First-principles data

According to HSE06, oxygen vacancy with incorporated sulfur near the interface of amorphous SiO2 on amorphous InGaZnO4, model 2 (distance from interface 2 into the amorphous InGaZnO4: 1.3 Å) (remark: one site in one model; shallow levels aren't counted; the passivant doesn't stay bonded at the defect; includes a wider rearrangement of the stack; a more oxidized form may be more stable; its depth differs with its charge) has a lowest-formation-energy charge state with the Fermi level at the valence band edge of amorphous InGaZnO4 of 6 e.
At the TASK level, interstitial O atom in the vicinity of the a-Al2O3/a-InGaZnO4 interface (distance 6.0 Å into a-InGaZnO4 from interface 2, bonding: 2 O (q = +2), 1 Ga + 3 In + 1 Zn (q = -2)) (remark: one site in one model; shallow levels aren't counted; includes a wider rearrangement of the stack; the defect moves or rebonds away from this site) shows a lowest-formation-energy charge state with the Fermi level at the valence band edge of amorphous InGaZnO4 of 1 e and an equilibrium charge state at EF = EC in a-InGaZnO4 of -2 e.